Calculated properties

At the MACE-MPA-0 (machine-learned potential) level, BaGa$_{2}$GeMn (P4/mmm) shows a lowest optical phonon at the zone centre (negative if imaginary) of 53.40 cm⁻¹.
At the DFT (r2SCAN) level, Sr2IrRuFe2Ge4 (C222) (remark: doubtful) shows a lowest optical phonon at the zone centre (negative if imaginary) of 31.03 cm⁻¹.